Calculated properties

Task: estimate the transition-state theory with Eckart tunneling on r2SCAN-D4//ωB97X-D3(BJ) result for the gas-phase protolysis NbH3Cp2 + CH3OH → NbH2(CH3O)Cp2 + H2 (remark: the same calculation in ωB97M-V missed its lab check on rates).
Answer: log10 of the rate constant in cm³ molecule⁻¹ s⁻¹ (100 °C, high-pressure limit) -32.4, log10 of the rate constant in cm³ molecule⁻¹ s⁻¹ (200 °C, high-pressure limit) -28.6, log10 of the rate constant in cm³ molecule⁻¹ s⁻¹ (300 °C, high-pressure limit) -26.0 and log10 of the rate constant in cm³ molecule⁻¹ s⁻¹ (400 °C, high-pressure limit) -24.2

Q: What does PBE0-D3(BJ)/SMD//B3LYP-D4 give for the aqueous cleavage of the Si-O bond of Si(OH)3-OH by H3PO4 (1 further explicit water, etchant at 1 mol/L, associative path) (remark: this method missed its lab check)?
A: The Gibbs energy barrier at 25 °C (largest rise from the reactants or any minimum reached first) is 51.4 kJ/mol and the log10 of the Eyring rate per bond in s⁻¹ (25 °C, 1 mol/L of etchant) is 3.8.

Task: estimate the HSE06 on r2SCAN+rVV10 geometries result for tetragonal P42/nmc ZrO₂ with In substituting 6.25% of the cation sites and charge-compensating vacancies on 1.56% of the O sites (clamped to the polar phase's (001) plane at -2% biaxial strain, in its own lowest orientation, one quasi-random Zr30In2O63 cell) (remark: the same calculation in r2SCAN+rVV10 missed its lab check).
Answer: energy relative to the polar Pca21 film 8.1 meV per formula unit

Q: What does transition-state theory with Eckart tunneling on CCSD(T)//ωB97X-D3(BJ) give for the gas-phase protolysis Hf(CH3O)(OH)3 + H2O → Hf(OH)4 + CH3OH (remark: the same calculation in ωB97M-V missed its lab check on rates; overstated, as the saddle lies below the reactants; its basis overbinds saddles with such heavy atoms, so the barrier is probably too low)?
A: The log10 of the rate constant in cm³ molecule⁻¹ s⁻¹ (100 °C, high-pressure limit) is -13.8, the log10 of the rate constant in cm³ molecule⁻¹ s⁻¹ (200 °C, high-pressure limit) is -13.9, the log10 of the rate constant in cm³ molecule⁻¹ s⁻¹ (300 °C, high-pressure limit) is -13.9 and the log10 of the rate constant in cm³ molecule⁻¹ s⁻¹ (400 °C, high-pressure limit) is -13.9.

Task: estimate the r2SCAN on r2SCAN+rVV10 geometries result for a surface Al atom (bonded to 5 O, and to N of the adsorbate; 0.2 Å below the adsorbate-free surface's top heavy atom) beside intact adsorbed pyridine on clean (1-102) face of Al₂O₃ in the alpha phase (coverage 0.82 per nm²).
Answer: Bader charge of Al (ground state) 2.50 e and Bader charge of Al (with the core hole, counting its charge) 2.94 e

Q: What does DFT-HSE06 give for a titanium-for-zinc substitution in ZnSe (in its lowest form at each charge) (remark: not checked against measurements)?
A: The change in formation energy at a hydrostatic volume change of -1.5% (charge 0) is 52 meV, the change in formation energy at a hydrostatic volume change of +1.5% (charge 0) is -50 meV, the change in formation energy at -2% biaxial strain in the (001) plane in the most favourable orientation (charge 0) is 52 meV, the change in formation energy at +2% biaxial strain in the (001) plane in the most favourable orientation (charge 0) is -62 meV, the change in formation energy at -1% strain under uniaxial stress along [110] in the most favourable orientation (charge 0) is 14 meV and the change in formation energy at +1% strain under uniaxial stress along [110] in the most favourable orientation (charge 0) is -15 meV.

Q: What does rev-vdW-DF2 give for Si₂H₆ adsorbed on the Mo(321) surface precovered with 3.6 × 10^14 N(CH₃)₂/cm² (1.11 nm² cell) (remark: an adsorbed state may be short-lived; only a state on top of the layer, and a chemisorbed one may have been missed; it may split as it lands)?
A: The net Bader charge on the adsorbate is 0.00 e, the work function change on adsorption is 0.08 eV and the highest harmonic wavenumber of the adsorbate is 2163 cm-1.

Q: What does DFT-r2SCAN give for an In atom (bonded to 4 O at 2.02 to 2.08 Å) in amorphous In-Ga oxide (In:Ga = 1:5) (defect-free, quenched sample 8) (remark: such values missed their lab check, which had only other elements; a learned potential made the glass)?
A: The quadrupole coupling C_Q of ¹¹⁵In is 230 MHz and the field-gradient asymmetry η is 0.86.

Q: What does DFT-HSE06 give for an O vacancy near the interface of SiO2 on the polar faces of Al0.25Ga0.75N (1.0 Å into the amorphous SiO2 from interface 1, the metal face, (0001), of Al0.25Ga0.75N against SiO2) (remark: one site in one model; a metastable level; includes a wider rearrangement of the stack; this method missed its lab check)?
A: The transition level above valence band of Al0.25Ga0.75N (+2/+1) is 2.64 eV.

Task: estimate the r2SCAN on r2SCAN+rVV10 geometries result for an N atom (in a molecule with no bond to the surface; bonded to 2 C and Hf; one of 4 alike) of intact adsorbed Hf(NEtMe)4 on α-cristobalite SiO2(101) with 2.4 OSiMe3 and 2.4 OH per nm² (coverage 0.61 per nm²) (remark: one of several forms of this termination).
Answer: Bader charge of N (ground state) -1.30 e, Bader charge of N (with the core hole, counting its charge) -1.20 e, adsorbate's gain of Bader electrons with the core hole (which overstates the charge transfer) 0.05 and range of the initial-state N 1s shifts over the like atoms (highest less lowest) 0.12 eV

Task: estimate the DFT-r2SCAN result for an isolated [110] wire in vacuum, 1.54 nm in diameter, of Ta (Im-3m, #229) (48 atoms per repeat) (remark: magnetic here, unlike the bulk, perhaps spuriously; functionals differ widely on its moments).
Answer: largest atomic magnetic moment 0.49 μB, lowest atomic magnetic moment (negative if opposed to the largest) -0.49 μB and net sum of the atomic magnetic moments (per 48-atom cell) 0.00 μB

Task: estimate the DFT-r2SCAN result for an O atom (bonded to 2 In and 1 Ga; 3.93 Å from the defect) at interstitial H (charge -1; as a hydroxyl; nearest metals In at 2.5 Å, In at 2.5 Å, In at 2.6 Å, In at 2.8 Å and Ga at 3.0 Å) in amorphous In-Ga mixed oxide with a molar In-to-Ga ratio of 1:1 (remark: not checked against measurements; a learned potential made the glass; metals trap two of the electrons, and in HSE06 such forms are almost never as stable as charge +1; includes a lasting rearrangement of the glass; without the cell's charged background, about 0.2 eV higher per unit of positive charge; with the core hole its sign may differ).
Answer: initial-state O 1s binding-energy shift (relative to its element's mean in the defect-free film) -0.09 eV and initial-state O 1s binding-energy shift (relative to the same atom without the defect) 0.31 eV